Simulation summary

Crystal, Space group, System, Method, Calculated energy band gap [eV]
KTlAu2I4, I222, -2.4% biaxial strain in the (010) plane, MVS, 3.2